Simulation summary

When VRh6Ga [P4/mmm] is calculated with DFT-r2SCAN, the per-atom electron population of the occupied Ga(4p) states is 2.1 and the occupied Ga 4p band center relative to the Fermi level is -3.94 eV.

We ran DFT-r2SCAN on CaMg2Pd2 [I4/mmm] and found that its mean Bader charge on calcium atoms is 1.43 e, its mean Bader charge on magnesium atoms is 1.45 e and its mean Bader charge on palladium atoms is -2.16 e.

When Ti4FeN2 [Cmcm] is calculated with DFT-r2SCAN, the bulk modulus is 224 GPa.

When Sr2Ni5Ge4 [Fmmm] is calculated with DFT-r2SCAN, the hyperbolic spectral bandwidth Δ(ħω) is 0.00 eV and the average interband dielectric loss factor ε″ over the 800–2500 nm band is 28.

We ran DFT-r2SCAN on MgHgF6 [R-3] and found that its μ_0M is 0.22 T.

We ran DFT-r2SCAN on Au3In2Ga [C2/c] and found that its formation energy is -0.2 eV/atom.

When Na2ZrF6 [P21/c] is calculated with DFT-r2SCAN, the dE_g/dP is 11.7 meV/GPa, the calculated V(dE_g/dV) is -0.54 eV, the calculated volume deformation potential of the minimum direct band gap is -0.53 eV and the K is 45.9 GPa.

When Sc2ZrGa4 [I4/mmm] is calculated with DFT-r2SCAN, the average Bader volume of Sc is 11.5 Å3, the average Bader volume of Zr is 18.1 Å3 and the average Bader volume of Ga is 22.4 Å3.

When LaY2Se3 [Immm] is calculated with r²SCAN+rVV10, the ε″ (interband, 0.5 eV) is 24, the ε″ (interband, 0.75 eV) is 7.3, the ε″ (interband, 1 eV) is 3.9, the ε″ (interband, 1.25 eV) is 2.9, the ε″ (interband, 1.5 eV) is 2.3 and the ε″ (interband, 2 eV) is 2.9.

When Sn3(P2O7)2 [P-1] is calculated with r²SCAN+rVV10, the minimum P–O interatomic distance is 1.49 angstrom and the minimum Sn–O interatomic distance is 2.00 angstrom.

When CoPO3F·3H2O [P-1] is calculated with r²SCAN+U+rVV10, the net magnetic moment μ is 0.0 Bohr magnetons per atom.

When ordered SrSn1.5Ge0.5 [Pmm2] is calculated with DFT-r2SCAN, the per-atom electron population of the occupied Sn(5s) states is 1.5, the occupied Sn 5s band center relative to the Fermi level is -7.25 eV, the per-atom electron population of the occupied Sn(5p) states is 3.0, the occupied Sn 5p band center relative to the Fermi level is -2.49 eV, the per-atom electron population of the occupied Ge(4s) states is 1.6 and the occupied Ge 4s band center relative to the Fermi level is -8.35 eV.

We ran DFT-r2SCAN on KRa2IO6 [Fm-3m] and found that its average electron effective mass is 0.48 mₑ.

We ran r²SCAN+rVV10 on KCdSb [P4/nmm] and found that its bulk modulus is 27 GPa.

When NaScPuCl6 [P-31c] is calculated with r²SCAN+rVV10 shifted to the HSE06 gap, the calculated absorption onset energy minus bandgap is 0.06 eV, the direct absorption edge (α = 10 μm⁻¹) is 1.08 eV, the direct contribution to the absorption coefficient at 589 nm is 2.8 per μm and the ideal solar conversion efficiency of a 0.5 micron thick PV cell without phonon-assisted absorption is 26.9 %.

We ran r²SCAN+rVV10 on Tl4PaSe4 [C2/m] and found that its per-atom electron population of the occupied Se(4p) states is 4.4 and its centroid of the occupied Se 4p PDOS (E_VBM = 0) is -3.01 eV.

When Ca2LuRuO6 [P2_1/c] is calculated with DFT-r2SCAN, the m_e* along b is 0.63 mₑ and the effective electron mass in the a direction is 0.93 mₑ.

We ran DFT-r2SCAN on Hf2Fe2Al [Cmmm] and found that its main component V_zz of the EFG tensor at Hf is -6.79 ×10²¹ V/m², its η_Q(Hf) is 0.72, its magnitude of the Hf quadrupole coupling constant is 553 MHz, its highest NQR transition frequency for Hf is 112 MHz, its main component V_zz of the EFG tensor at Fe is 6.16 ×10²¹ V/m² and its η_Q(Fe) is 1.

We ran r²SCAN+rVV10 on Ag2Te2S [C2/m] and found that its main component V_zz of the EFG tensor at S is 14.2 ×10²¹ V/m², its η_Q(S) is 0.14, its magnitude of the S quadrupole coupling constant is 23.8 MHz and its highest NQR transition frequency for S is 11.9 MHz.

We ran DFT-r2SCAN on Ag4SbSe [P4/mmm] and found that its unscreened plasma energy of the conduction electrons is 3.64 eV, its unscreened plasma energy (minimum over polarisation directions) is 1.87 eV, its energy of the lowest-lying plasmon is 11.97 eV, its solar absorptivity of the opaque material is 55 %, its VLT (10 nm film) is 40 % and its hyperbolic spectral bandwidth Δ(ħω) is 0.43 eV.

When Ti4IrAl [C2/m] is calculated with DFT-r2SCAN, the ε″ (interband, 0.5 eV) is 34, the ε″ (interband, 0.75 eV) is 37, the ε″ (interband, 1 eV) is 39, the ε″ (interband, 1.25 eV) is 40, the ε″ (interband, 1.5 eV) is 37 and the ε″ (interband, 2 eV) is 29.

When HfCuAu [P4/mmm] is calculated with DFT-r2SCAN, the volume-normalized absorption cross section of a small nanosphere in water (400–700 nm) is 13 μm²/μm³ and the volume-normalized absorption cross section of a small nanosphere in water (700–1350 nm) is 5.2 μm²/μm³.

When Ca2MgFeO6 [C2/m] is calculated with r²SCAN+U, the minimum Fe–O interatomic distance is 1.83 angstrom, the minimum Mg–O interatomic distance is 2.01 angstrom and the minimum Ca–O interatomic distance is 2.35 angstrom.

We ran r²SCAN+rVV10 on C7H10CuF6NS2 [C2/c] and found that its magnitude of the Cu quadrupole coupling constant is 7.35 MHz, its highest NQR transition frequency for Cu is 3.69 MHz, its main component V_zz of the EFG tensor at S is 16.2 ×10²¹ V/m², its η_Q(S) is 0.83, its magnitude of the S quadrupole coupling constant is 27.2 MHz and its highest NQR transition frequency for S is 15.1 MHz.